r²SCAN+rVV10 predicts that a phosphorus-for-tellurium substitution (P_{Te}) in Se4 Te2 Ti3 in P3̄m1, no. 164 (1 of 8 replaced) (remark: doubtful: it includes the strain energy of another functional's geometry) has a substitution energy of 0.57 eV.

PBE predicts that an aluminum-for-silicon substitution (Al_{Si}) (site 2 of 2) in As4 Si3 in P31c, no. 159 (1 of 12 replaced) (remark: doubtful: it includes the strain energy of another functional's geometry) has a substitution energy of -0.69 eV.

PBE+D3(BJ) predicts that a fluorine-for-oxygen substitution (F_{O}) (site 2 of 8) in Mg3 O8 Zn5 in Pm, no. 6 (1 of 16 replaced) (remark: doubtful: it includes the strain energy of another functional's geometry) has a substitution energy of 0.46 eV.

PBE gives a lead-for-indium substitution (Pb_{In}) (site 3 of 3) in As5 Ga3 In3 P1 in R3, no. 146 (1 of 12 replaced) (remark: doubtful: it includes the strain energy of another functional's geometry) a substitution energy of 1.01 eV.

PET-OMat-S (machine-learned potential) predicts that a gold-for-cadmium substitution (Au_{Cd}) in Cd1 Mg1 O3 Zn1 in P2₁/m, no. 11 (1 of 4 replaced) has a substitution energy of 3.07 eV.

PBEsol gives Te substituting for P in hexagonal Na3P in P63/mmc (1 in 6) (remark: doubtful) a substitution energy of -0.60 eV.

PBEsol predicts that a molybdenum-for-vanadium substitution (Mo_{V}) in Ge1 Hf2 Si1 V2 in P4mm, no. 99 (1 of 8 replaced) has a substitution energy of 0.18 eV.

LDA predicts that an indium-for-silicon substitution (In_{Si}) in Cd1 O7 Si2 Sn1 in C2, no. 5 (1 of 6 replaced) (remark: doubtful: it includes the strain energy of another functional's geometry) has a substitution energy of 7.02 eV.

PBEsol predicts that an aluminum-for-nickel substitution (Al_{Ni}) in Cu2 Ni1 in Fm3̄m, no. 225 (1 of 8 replaced) has a substitution energy of -0.80 eV.

LDA predicts that a chlorine-for-selenium substitution (Cl_{Se}) in Li3 P1 S3 Se1 in Cm, no. 8 (1 of 8 replaced) has a substitution energy of -0.65 eV.

r²SCAN+D3(BJ) gives a tin-for-indium substitution (Sn_{In}) in Al1 Ga1 In1 P3 in P3m1, no. 156 (1 of 4 replaced) (remark: doubtful: it includes the strain energy of another functional's geometry) a substitution energy of 1.50 eV.

PBEsol predicts that Hg substituting for Al in BAlP2 in P-4m2 (1 in 8) has a substitution energy of 1.91 eV.

PET-OMat-S (machine-learned potential) gives a cobalt-for-iron substitution (Co_{Fe}) in Fe1 La1 Si1 in P4/nmm, no. 129 (1 of 8 replaced) a substitution energy of -0.33 eV.

PBE predicts that a sodium-for-calcium substitution (Na_{Ca}) in Ca1 Ge2 in P3̄m1, no. 164 (1 of 9 replaced) (remark: doubtful) has a substitution energy of 0.90 eV.

PBE gives a tin-for-silicon substitution (Sn_{Si}) in C11b WSi₂ (1 of 18 replaced) a substitution energy of 2.28 eV.

r²SCAN gives a tantalum-for-molybdenum substitution (Ta_{Mo}) in Mo1 O6 Sr2 Zn1 in I4/m, no. 87 (1 of 4 replaced) a substitution energy of -1.38 eV.

PET-MAD-S 1.6 (machine-learned potential) gives a chlorine-for-carbon substitution (Cl_{C}) in C1 N2 Nb2 W1 in P3m1, no. 156 (1 of 4 replaced) a substitution energy of 3.79 eV.

PBE gives a manganese-for-ruthenium substitution (Mn_{Ru}) in marcasite RuP₂ (1 of 8 replaced) a substitution energy of 0.64 eV.

r²SCAN gives a scandium-for-yttrium substitution (Sc_{Y}) in Pt5 Y1 in P6/mmm, no. 191 (1 of 6 replaced) a substitution energy of 1.23 eV.

SevenNet-0 (machine-learned potential) predicts that an antimony-for-magnesium substitution (Sb_{Mg}) (site 2 of 2) in Mg4 O5 Zn1 in R3̄m, no. 166 (1 of 16 replaced) has a substitution energy of 7.55 eV.

r²SCAN+D3(BJ)-ATM gives a phosphorus-for-selenium substitution (P_{Se}) in a sheet of Se1 Te1 W1 (1 of 12 replaced) (remark: doubtful: it includes the strain energy of another functional's geometry) a substitution energy of 1.31 eV.

r²SCAN predicts that Cl substituting for Se (site 1 of 3) in Hf2Se3Te in P3m1 (1 in 12) (remark: doubtful: it includes the strain energy of another functional's geometry) has a substitution energy of -0.60 eV.

r²SCAN predicts that a sulfur-for-nitrogen substitution (S_{N}) (site 3 of 3) in C1 N3 Zr6 in R3, no. 146 (1 of 9 replaced) has a substitution energy of 0.78 eV.

AM05 predicts that Sb substituting for Ti in rhombohedral BaTiO3 in R3m (1 in 7) (remark: doubtful: it includes the strain energy of another functional's geometry) has a substitution energy of 7.03 eV.